Simulation summary

scandium tin bismuth nitride Sc4SnBiN2 in P-6m2, (11-20) slab, 5.0-Å-thick slab
functional: HSE06
remark: doubtful: it includes the strain energy of another functional's geometry
surface energy: 1.28 J/m²

Ce2Pd2Cd intermetallic in P4/mbm, (100) slab, 7.7-Å-thick slab
functional: SevenNet-0 (machine-learned potential)
surface energy: 0.85 J/m²

MgZrSb in P4/nmm, (001) surface, 14.7 Å film
functional: SevenNet-0 (machine-learned potential)
surface energy: 0.34 J/m²

La5AgIn4 intermetallic in P4/mmm, (110) slab, 10.4-Å-thick slab
functional: PBEsol
surface energy: 0.80 J/m²

Pb2RuBiO6 in P21/c, (001) surface, 12.5 Å film
functional: SevenNet-l3i5 (machine-learned potential)
remark: not the ground state
surface energy: 0.48 J/m²

cesium bismuth fluoride Cs2BiF6 in Fm-3m, (111) slab, 16.1-Å-thick slab
functional: HSEsol
remark: doubtful: it includes the strain energy of another functional's geometry
surface energy: 0.04 J/m²

Mg2Y2Cu intermetallic in Ibam, (100) slab, 12.7-Å-thick slab
functional: SevenNet-0 (machine-learned potential)
surface energy: 0.86 J/m²

Ta3WC3 in R3m, (11-20) surface, 6.1 Å film
functional: r²SCAN
surface energy: 3.37 J/m²

potassium barium antimonide KBaSb in P6_3/mmc, (11-20) slab, 6.0-Å-thick slab
functional: r²SCAN
surface energy: 0.43 J/m²

CaMgIn in P4/nmm, (100) surface, 8.9 Å film
functional: BEEF-vdW
surface energy: 0.74 J/m²

Ta8Nb5 intermetallic in P-1, (100) slab, 5.2-Å-thick slab
functional: MACE-MPA-0 (machine-learned potential)
surface energy: 2.37 J/m²

Nb6VPd intermetallic in I4/mmm, (100) slab, 6.9-Å-thick slab
functional: MACE-MPA-0 (machine-learned potential)
surface energy: 1.97 J/m²